DFT results

Formula, Space group, Case, Functional, Remark, Result
C14H10N4O4, "P-1, #2", -, LDA, doubtful: it includes the strain energy of another functional's geometry, formation energy per atom -0.29 eV per atom
AgCu2Bi4, "R-3m, #166", -, PET-OMat-S (machine-learned potential), -, GH 8.92 GPa; E_VRH 25.40 GPa; elastic stiffness constant C11 71.68 GPa; elastic stiffness constant C12 52.56 GPa; elastic stiffness constant C13 50.90 GPa; elastic stiffness constant C33 58.34 GPa
In2Ga2SSe5, Cm, -, MS1, doubtful, electron effective mass 0.30 m_e
HgPbS2, "P-4m2, #115", -, PBEsol, -, calculated bandgap 0.43 eV
ordered CaIn0.8Al0.2, "P4/mmm, #123", -, HSE06, -, calculated bandgap 0.00 eV
CoSnAl2, "Cmcm, #63", -, HSE06, -, lowest q = 0 optical phonon frequency ν_opt (minus sign if imaginary) 76.21 1/cm
CdHfN2, "I41/amd, #141", -, PBEsol, -, mean atomic volume 12.5 Å³/atom
ZrCr6Ge6, "P6/mmm, #191", -0.75% uniaxial strain along [0001], PBEsol, -, mean atomic volume 13.5 Å³/atom
LaH2Cl, "R-3m, #166", -, PET-OMAD-S+D3(BJ) (machine-learned potential), -, GH 20.70 GPa; E_VRH 54.19 GPa; elastic stiffness constant C11 144.1 GPa; elastic stiffness constant C12 87.80 GPa; elastic stiffness constant C13 12.43 GPa; elastic stiffness constant C33 38.55 GPa
ZnMnGe, "P4/nmm, #129", -, LDA, not the ground state; doubtful: it includes the strain energy of another functional's geometry, formation energy per atom -0.04 eV per atom
YCo3Ni2, "P6/mmm, #191", spins up-up-down, LDA, -, net spin moment 0.00 Bohr magnetons per atom
NiAg5, "Cmmm, #65", -, AM05, doubtful: it includes the strain energy of another functional's geometry, formation energy per atom 0.12 eV per atom